HSE06 predicts that the (C_O + Cu_i) complex in m-HfO2 (remark: the host may rearrange around C_O–Cu_i(-3); a level of C_O–Cu_i may be missing) has a metastable transition level ε(3−/2−) measured from the VBM of 5.09 eV and a metastable transition level ε(3−/2−) measured down from the CBM of 0.59 eV.